First-principles data

Calculations on BaCuIrNi (R3m, rhombohedral) (-0.8% biaxial strain in the (0001) plane) with r2SCAN+rVV10 (remark: doubtful) yield a mean Fermi velocity of 3.253 10⁵ m/s.
Calculations on PtZn₂ (P3̄m1, trigonal) with GGA-PBEsol (remark: doubtful) yield a mean Fermi velocity of 7.744 10⁵ m/s.
With r²SCAN, we obtain for AgAuIn₂ (P4/mmm, tetragonal) (at 10 GPa) (remark: doubtful) a mean Fermi velocity of 10.79 10⁵ m/s.
Calculations on InPt₂W (P4/mmm, tetragonal) with r²SCAN (remark: doubtful) yield a mean Fermi velocity of 4.332 10⁵ m/s.